First-principles data

r²SCAN gives La₆MgGe₂S₁₄ [#143] a pressure derivative of the band gap of -23.1 meV/GPa, a computed dE_g/d ln V of 1.48 eV, a computed a_V (lowest direct gap) of 0.58 eV and a hydrostatic bulk modulus of 64.1 GPa.
r²SCAN+rVV10 predicts that BaSbSe₂F [#2] has a pressure derivative of the band gap of -124 meV/GPa, a computed dE_g/d ln V of 3.17 eV, a computed a_V (lowest direct gap) of 2.16 eV and a hydrostatic bulk modulus of 25.5 GPa.
r²SCAN gives BiMg2HfO6 [R3] a pressure derivative of the band gap of -2.7 meV/GPa, a computed dE_g/d ln V of 0.38 eV, a computed a_V (lowest direct gap) of -2.52 eV, a volume scaling exponent of the magnetic moment of 0.14 and a hydrostatic bulk modulus of 138 GPa.
r²SCAN+rVV10 predicts that BaSnSiS₄ [#11] has a pressure derivative of the band gap of -334 meV/GPa, a computed dE_g/d ln V of 6.34 eV, a computed a_V (lowest direct gap) of 6.53 eV and a hydrostatic bulk modulus of 19.0 GPa.
r²SCAN gives CaBi₂TiO₆ [#146] a pressure derivative of the band gap of -31.0 meV/GPa, a computed dE_g/d ln V of 2.30 eV, a computed a_V (lowest direct gap) of 1.51 eV and a hydrostatic bulk modulus of 74.1 GPa.
r²SCAN+rVV10 predicts that C₄H₁₂BKO₁₂Sr [#1] has a pressure derivative of the band gap of -16.3 meV/GPa, a computed dE_g/d ln V of 0.65 eV, a computed a_V (lowest direct gap) of 0.65 eV and a hydrostatic bulk modulus of 39.9 GPa.
r²SCAN gives BaC2O4·H2O [C2/m] a pressure derivative of the band gap of -24.0 meV/GPa, a computed dE_g/d ln V of 1.02 eV, a computed a_V (lowest direct gap) of 0.55 eV and a hydrostatic bulk modulus of 42.3 GPa.
r²SCAN+U predicts that perovskite TlCoF₃ has a pressure derivative of the band gap of -16.1 meV/GPa, a computed dE_g/d ln V of 1.37 eV, a computed a_V (lowest direct gap) of 1.12 eV, a volume scaling exponent of the magnetic moment of 0.06 and a hydrostatic bulk modulus of 85.3 GPa.
r²SCAN gives SrSn₃O₄ [#190] a pressure derivative of the band gap of -94.4 meV/GPa, a computed dE_g/d ln V of 3.98 eV, a computed a_V (lowest direct gap) of 3.98 eV and a hydrostatic bulk modulus of 42.2 GPa.
r²SCAN+U gives SrNiCo₂F₈ [#10] a pressure derivative of the band gap of -13.2 meV/GPa, a computed dE_g/d ln V of 0.82 eV, a computed a_V (lowest direct gap) of 0.81 eV, a volume scaling exponent of the magnetic moment of 0.02 and a hydrostatic bulk modulus of 62.0 GPa.
r²SCAN+U gives Fe₂AlO₄ [#91] a pressure derivative of the band gap of -14.4 meV/GPa, a computed dE_g/d ln V of 2.73 eV, a computed a_V (lowest direct gap) of 2.05 eV, a volume scaling exponent of the magnetic moment of 0.14 and a hydrostatic bulk modulus of 190 GPa.
r²SCAN+U predicts that Ba₂MnNbO₆ [#139] has a pressure derivative of the band gap of -27.8 meV/GPa, a computed dE_g/d ln V of 3.84 eV, a computed a_V (lowest direct gap) of 3.15 eV, a volume scaling exponent of the magnetic moment of 0.21 and a hydrostatic bulk modulus of 138 GPa.
r²SCAN+U gives Ta₃W(PO₄)₆ [#146] a pressure derivative of the band gap of 19.8 meV/GPa, a computed dE_g/d ln V of -1.26 eV, a computed a_V (lowest direct gap) of -1.19 eV, a volume scaling exponent of the magnetic moment of -0.01 and a hydrostatic bulk modulus of 63.4 GPa.
r²SCAN gives CaMgS₂ [#123] a pressure derivative of the band gap of 26.5 meV/GPa, a computed dE_g/d ln V of -1.81 eV, a computed a_V (lowest direct gap) of -4.39 eV and a hydrostatic bulk modulus of 68.3 GPa.
r²SCAN gives KRuTeO6 [P312] a pressure derivative of the band gap of 3.8 meV/GPa, a computed dE_g/d ln V of -0.16 eV, a computed a_V (lowest direct gap) of -0.22 eV, a volume scaling exponent of the magnetic moment of 0.02 and a hydrostatic bulk modulus of 42.1 GPa.
r²SCAN gives Ca3Mg5Si8O24 [P1] a pressure derivative of the band gap of 60.4 meV/GPa, a computed dE_g/d ln V of -6.20 eV and a hydrostatic bulk modulus of 103 GPa.
r²SCAN+rVV10 predicts that AsS2 [P21] has a pressure derivative of the band gap of -85.2 meV/GPa, a computed dE_g/d ln V of 1.51 eV, a computed a_V (lowest direct gap) of 1.51 eV and a hydrostatic bulk modulus of 17.7 GPa.
r²SCAN+rVV10 predicts that C₃H₁₁AlOSi [#15] has a pressure derivative of the band gap of 293 meV/GPa, a computed dE_g/d ln V of -2.09 eV, a computed a_V (lowest direct gap) of -1.88 eV and a hydrostatic bulk modulus of 7.1 GPa.
r²SCAN gives Zr(SO₄)₂ [#62] a pressure derivative of the band gap of 29.9 meV/GPa, a computed dE_g/d ln V of -2.48 eV and a hydrostatic bulk modulus of 82.8 GPa.
r²SCAN+U predicts that AgMnPO₄ [#2] has a pressure derivative of the band gap of 18.5 meV/GPa, a computed dE_g/d ln V of -1.32 eV, a computed a_V (lowest direct gap) of -1.32 eV, a volume scaling exponent of the magnetic moment of 0.05 and a hydrostatic bulk modulus of 71.5 GPa.
r²SCAN+rVV10 predicts that PtTiF₆ [#12] has a pressure derivative of the band gap of -38.3 meV/GPa, a computed dE_g/d ln V of 1.21 eV, a computed a_V (lowest direct gap) of 0.70 eV and a hydrostatic bulk modulus of 31.5 GPa.
r²SCAN predicts that 6H-SiC [P63mc] has a pressure derivative of the band gap of -0.1 meV/GPa, a computed dE_g/d ln V of 0.02 eV, a computed a_V (lowest direct gap) of -0.22 eV and a hydrostatic bulk modulus of 228 GPa. Measurements on SiC (P63mc) find a bulk modulus of 230.2 GPa (6H, pressure derivative fixed at 4, XRD). Measurements on SiC (6H, P63mc) find a pressure slope of the gap of 2 meV/GPa (29 K, indirect, N-doped, up to 5 GPa).
r²SCAN predicts that ScWN₃ [#11] has a pressure derivative of the band gap of 12.9 meV/GPa, a computed dE_g/d ln V of -1.13 eV, a computed a_V (lowest direct gap) of -1.13 eV and a hydrostatic bulk modulus of 87.8 GPa.
r²SCAN+U predicts that CaFeTaO₅ [#15] has a pressure derivative of the band gap of 12.2 meV/GPa, a computed dE_g/d ln V of -1.06 eV, a volume scaling exponent of the magnetic moment of 0.02 and a hydrostatic bulk modulus of 86.7 GPa.